First-principles data

Crystal; Symmetry; System; Theory; Density of states within about 0.4 eV of the Fermi level [states/eV per atom]
Ca3Au4Sn; R-3m, No. 166; platinum dopant on a gold site (14-fold site), substituted fraction x = 1/16; SCAN+rVV10; 0.374